1. CdGa6N2P5 in No. 5, far pair: r2SCAN (remark: doubtful: the reference from which the result counts may be unsound) pair interaction energy (negative = attractive) -0.183 eV